First-principles data

Crystal  Space group  System  Theory  Result
monoclinic SrAuO2  C2/m, monoclinic  neutral strontium vacancy (VSr), 24-atom cell, from the pure elements  SevenNet-0 (machine-learned potential)  formation energy 6.09 eV
tetragonal CaMgLa2(110)  P4mm, tetragonal  5.2 Å film  r2SCAN  DOS within ~0.2 eV of EF 1.337 states/eV per atom
monoclinic HfPt4S4Se6  Cm, monoclinic  free-standing 2D crystal, 1 layer  rVV10  ionisation energy 5.40 eV
Sc2Ru3In  Cmmm  -  PET-OMAD-S (machine-learned potential)  polycrystalline shear modulus in the Voigt-Reuss-Hill approximation 63.18 GPa; Young's modulus (Voigt–Reuss–Hill average) 166.7 GPa; Hill-averaged Poisson ratio 0.319; vL (polycrystal) 5.197 km s⁻¹; vt (polycrystal) 2.678 km s⁻¹; Debye temperature from elastic wave velocities 354.6 K
cubic In3Se4  P-43m, cubic  aluminum substituting for indium (AlIn), 4.17% Al  mBEEF  DOS within ~0.4 eV of EF 0.375 states/eV per atom
monoclinic Ga4AlN3P2  C2, monoclinic  indium substituting for gallium (InGa) (4-fold site), 1 in 12  HSE06  calculated largest energy gap near the Fermi level 2.214 eV; calculated HOMO-LUMO energy gap ΔEHL 2.214 eV
triclinic ReSTe  P-1, triclinic  free-standing 2D crystal, 1 layer  HSEsol  E_vac − E_CBM 3.88 eV
La2RhPt3Si4  C222  Sr substituting for La, 1 in 6  PBEsol  DOS within ~0.4 eV of EF 0.508 states/eV per atom